First-principles data

Au3Bi5Sb (P31m), (10-10) surface, 5.9 Å film; PBEsol; vacuum work function 4.08 eV
Fr4RbBr5 (#71), (100) surface plane, film thickness 5.1 Å; HSEsol; E_vac − E_VBM 6.24 eV
CaLa2SnN (#10), Sn-site As, 1 out of 6; SOGGA; density of states within about 0.4 eV of the Fermi energy 0.527 states/eV per atom
La5In2As (#140), As-site Ge, 1 out of 4; HSE06; density of states within about 0.4 eV of the Fermi energy 0.723 states/eV per atom
VHfTaC3 (#107), (100) surface plane, film thickness 7.8 Å; r²SCAN; density of states within about 0.2 eV of the Fermi energy 0.378 states/eV per atom
MgY2Ag (P4/mmm), (110) surface, 7.8 Å film; r²SCAN; surface energy per unit area 1.08 J m⁻²
ScRuGa3 (#221), Ga-site Zn (14-fold site), 1 out of 18; r²SCAN+D3(BJ)-ATM; density of states within about 0.4 eV of the Fermi energy 0.341 states/eV per atom
ScIn2AlGaN5 (#8); PBEsol; G_H 62.64 GPa; E_VRH 165.9 GPa; highest Γ-point phonon frequency of the simulation cell 681.0 cm^-1; mixing energy relative to ScIn2Ga2N5 and ScIn2Al2N5 in the Cm structure 0.440 meV/atom; ν_H 0.324; speed of sound (longitudinal, polycrystalline) 6.596 km s⁻¹